transition-state theory on r²SCAN+rVV10 predicts that (cyclopentadienyl)tris(dimethylamido)hafnium adsorbed on a full inhibitor layer of HCOOH (bound by HCOOH + OH* → CHO2* + H2O; 6.7 per nm²), less one molecule per cell, on amorphous HfO2 with 6.7 OH per nm² (1.19 nm² cell, gas at 10 Pa) (remark: not checked against measurements; one patch of a glass that a learned potential made; with estimated vibrations) has a log10 of the equilibrium fractional coverage by the intact molecule, ignoring reactions (250 °C) of -6.0.